| formula | case | method | TS bond length of the new W-O bond [Å] | TS bond length of the new H-O bond [Å] | TS bond length of the new H-N bond [Å] | transition-state O-H bond length, shorter of the two bonds broken [Å] | transition-state O-H bond length, longer of the two bonds broken [Å] | TS bond length of the scissile W-N bond [Å] |
|---|---|---|---|---|---|---|---|---|
| α-cristobalite SiO2(101) with a single-silanol surface concentration of 4.9 × 10¹⁴ cm⁻² | reaction O-W(NtBu)2(NMe2)* + H2O2 → O-W(NtBu)2(OOH)* + HNMe2 (co-reactant's ligand exchange; following O-H* + W(NtBu)2(NMe2)2 → O-W(NtBu)2(NMe2)* + HNMe2; the grafted W is bonded to one O of the surface), A_cell = 1.63 nm² | r2SCAN+rVV10 | 2.41 | 1.51 | 1.34 | 1.02 | 1.18 | 2.09 |